Simulation summary

ZrNb3Zn8 (P3m1); DFT (r2SCAN); states at the Fermi level per eV per atom of its element (Zr 4d): 1.12; states at the Fermi level per eV per atom of its element (Nb 4d): 1.05; states at the Fermi level per eV per atom of its element (Zn 3d): 0.014
TlCaSeBr (R3m); hybrid DFT (HSE06); calculated least direct gap: 3.23 eV; calculated band gap with spin-orbit coupling: 2.80 eV; calculated least direct gap with spin-orbit coupling: 3.06 eV
LaSc4Ag5 (P4/mmm); DFT (r2SCAN); bulk modulus: 80 GPa
La2InSbO7 (Imma); DFT (r2SCAN); mean Bader basin volume (La): 18.2 Å³; mean Bader basin volume (In): 12.0 Å³; mean Bader basin volume (Sb): 9.3 Å³; mean Bader basin volume (O): 14.0 Å³
MgZrWO6 (P42nm); DFT (r2SCAN); elastic constant (C11): 240 GPa; elastic constant (C12): 156 GPa; elastic constant (C13): 117 GPa; elastic constant (C33): 382 GPa; elastic constant (C44): 84.4 GPa; elastic constant (C66): 170 GPa
SrGe2O5 (C2/c); DFT (r2SCAN); gap slope with pressure: 69.7 meV/GPa; calculated gap slope with log volume: -9.51 eV; calculated least direct gap slope with log volume: -9.16 eV; hydrostatic bulk modulus: 136 GPa
CeP2S6 (P4_2/m); hybrid DFT (HSE06); calculated least direct gap: 1.75 eV; calculated band gap with spin-orbit coupling: 1.63 eV; calculated least direct gap with spin-orbit coupling: 1.63 eV
TiNb3Ga2C2 (P3m1); DFT (r2SCAN); colour CIELAB (L*): 74; colour CIELAB (a*): 1; colour CIELAB (b*): -3; colour CIELAB (C*): 3